{"formula": "anatase titanium dioxide", "sg": "I4₁/amd, No. 141", "case": "N substitutional on O next to a Mg substitutional on Ti, charge 0, spin 1/2, about Cs symmetry", "xc": "DD-PBE0 on HSE06 geometries", "total net spin on magnesium atoms [electrons]": 0.00, "total net spin on nitrogen atoms [electrons]": 0.66, "total net spin on oxygen atoms [electrons]": 0.36, "total net spin on titanium atoms [electrons]": -0.01}
{"formula": "vanadium aluminum carbide (V₂AlC)", "sg": "P6₃/mmc, No. 194", "case": "Nb substitutional on vanadium", "xc": "PBEsol on r2SCAN geometries", "remark": "not checked against measurements", "solution energy of Nb relative to bulk Nb and bulk V [eV]": 0.32}
{"formula": "the aqueous cleavage of the Si-O bond of Si(CH3)(OH)2-OSiH3 (a cluster model of a low-k organosilicate) by HF", "case": "4 further explicit waters, etchant at 1 mol/L, associative path", "xc": "PBE0-D3(BJ)/SMD//B3LYP-D4", "remark": "this method missed its lab check", "reactant-complex free energy at 25 °C, referenced to the free reactants [kJ mol⁻¹]": 14.5, "G_rel of the 1st TS (forming Si–F bond, 25 °C, zero at separated reactants) [kJ mol⁻¹]": 68.1, "Gibbs free energy of the first intermediate (adduct) relative to the separated reactants at 25 °C [kJ mol⁻¹]": 58.6, "Gibbs free energy change from the separated reactants to the second intermediate, an adduct, at 25 °C [kJ mol⁻¹]": 54.1, "relative free energy of the product complex (PC) at 25 °C, with the sum of the isolated reactants set to zero [kJ mol⁻¹]": 8.8}
{"formula": "cubic boron nitride", "case": "Cu substitutional on B, charge -1, 1 unpaired electron", "xc": "r2SCAN", "remark": "rough, as its electronic state depends on the k-points; the force constants are rough", "on-site IFC of Cu (softest axis) [eV/Å²]": 18.7, "intermediate principal value of the onsite force-constant tensor Φii of the copper atom [eV/Å²]": 30.8, "on-site IFC of Cu (stiffest axis) [eV/Å²]": 30.9}